Q: What does DFT (PBEsol) give for IrPt4 [I4/m]?
A: The density of states within about 0.4 eV of the Fermi level is 1.463 states/eV per atom.

Q: What does r2SCAN meta-GGA give for Mn at the Co position (MnCo) in CoPtSi2 [Pmc21, No. 26] (1 out of 8)?
A: The density of states within about 0.4 eV of the Fermi level is 0.252 states/eV per atom, the spin polarisation near the Fermi level is -12.57 %, the net spin moment of the cell is 1.302 μB and the largest spin moment on one atom is 1.590 μB.